Computed values

Formula; Symmetry; Theory; Remark; Result
RbPbIO₆; P6₃22; r2SCAN; signs depend on the cell's orientation; Pockels coefficient (r41) 0.74 pm/V
TlBSe₃; Cc; r2SCAN; signs depend on the cell's orientation; "Pockels coefficient (r62) 5.69 pm/V; Pockels coefficient (r51) 5.51 pm/V; Pockels coefficient (r13) 4.09 pm/V; Pockels coefficient (r33) -3.80 pm/V; Pockels coefficient (r31) -3.22 pm/V; Pockels coefficient (r11) -3.16 pm/V"
SrAu₂F₈; I422; r2SCAN; signs depend on the cell's orientation; Pockels coefficient (r41) -0.62 pm/V
ZnBeTe₂; I4̄2d; r2SCAN and r2SCAN+rVV10; signs depend on the cell's orientation; "Pockels coefficient (r63) -1.84 pm/V; Pockels coefficient (r41) -1.61 pm/V"
LiZnN; F4̄3m; r2SCAN; signs depend on the cell's orientation; Pockels coefficient (r41) 5.01 pm/V
ZnGaAlTe₂Se₂; P1; r2SCAN and r2SCAN+rVV10; signs depend on the cell's orientation; "Pockels coefficient (r31) 0.38 pm/V; Pockels coefficient (r33) -0.19 pm/V; Pockels coefficient (r12) 0.16 pm/V; Pockels coefficient (r62) -0.12 pm/V; Pockels coefficient (r61) 0.10 pm/V; Pockels coefficient (r21) -0.08 pm/V"
Cd₄Te₃Se; Pmm2; r2SCAN and r2SCAN+rVV10; signs depend on the cell's orientation; "Pockels coefficient (r42) 5.24 pm/V; Pockels coefficient (r23) 5.08 pm/V; Pockels coefficient (r51) -5.08 pm/V; Pockels coefficient (r13) -5.06 pm/V; Pockels coefficient (r33) -0.06 pm/V"
BaNb2O6; C2221; r2SCAN; signs depend on the cell's orientation; "Pockels coefficient (r63) -12.3 pm/V; Pockels coefficient (r52) -2.31 pm/V; Pockels coefficient (r41) -0.11 pm/V"